DFT results

## rhombohedral PuLiS2 (R-3m, rhombohedral)
r2SCAN results
electron DOS effective mass: 18 m₀
300 K effective density of conduction-band states NC: 1.9e+21 per cm³
separation between the lowest conduction band and the next one of the same spin: 0.02 eV
separation between the spin-up and spin-down conduction band minima: 0.99 eV
effective mass of a hole (m*h): 0.69 m₀
m*_DOS,h: 0.66 m₀

## orthorhombic Co5Mg2Ge4 (Fmmm, orthorhombic)
r2SCAN results
ρλ product along the least favorable axis: 32.4 ×10⁻¹⁶ Ω m²
transport spin polarisation: -39 %

## hexagonal AuPdO2 (P63/mmc, hexagonal)
r2SCAN results
normalized volume derivative of the magnetic moment, (V/M)(dM/dV): 0.34
bulk modulus: 147 GPa

## tetragonal Ir9Rh2Ni (P4/mmm, tetragonal)
r2SCAN results
enthalpy of formation: 0.02 eV atom⁻¹